First-principles data

At the transition-state theory on optB88-vdW//r2SCAN+rVV10 (no better than guessing on published processes) level, the initial uptake of Mo(CO)6 after the inhibitor butanal (100 Pa; a full layer wherever it stays) on bare W(110) versus amorphous Si3N4 with surface densities of 4.3 nm⁻² NH2 and 4.3 nm⁻² NH (partial pressure of the precursor: 10 Pa) (remark: r2SCAN+rVV10 missed its lab check on sticking probabilities; first steps on ideal surfaces, not a film's selectivity; one patch of a glass that a learned potential made; the limits are for a further step that takes 1 s or no time; the slab has a lower form; this approach missed its lab check on selectivity; uptake on W(110) is rough) shows a lower limit of log_10[R_uptake(W(110))/R_uptake(Si3N4)] at 350 °C of -6.9 and a maximum log10 ratio of uptake rates, W(110) over Si3N4, at 350 °C (upper bound) of -5.1.